We ran DFT-LDA on Zr2LaNaO6 in Pmn21 (remark: doubtful: it includes the strain energy of another functional's geometry) and found that its formation enthalpy is -3.57 eV per atom.
When AlLa2O2 in I4/mmm is calculated with HSEsol+SOC, the calculated electronic band gap is 0.00 eV.